| Crystal | System | Functional | Remark | Ru-F distance in the transition state (breaking bond) [Å] | Magnitude of the transition state's imaginary frequency (rigid slab) [cm-1] | Net Bader charge on the adsorbate in the transition state [e] | Zero-point correction to the forward barrier [eV] |
|---|---|---|---|---|---|---|---|
| RuH2(PF3)* dissociation into RuH2* and PF3* on Ru(0001) | - | rev-vdW-DF2 | an earlier saddle may be higher | 2.97 | 20 | -0.22 | 0.03 |
| reaction RuF2* → RuF* + F* on Ru/Si-terminated CsCl-type RuSi(110) | - | rev-vdW-DF2 | - | 3.04 | 106 | -1.31 | -0.02 |
| reaction RuF4* → RuF3* + F* on Al-terminated RuAl(100) precovered with 5.6 CH3 per nm² | 1.07 nm² cell | rev-vdW-DF2 | the layer rearranges into a higher form than its reference, and a lower one may exist | 2.67 | 197 | -3.12 | -0.04 |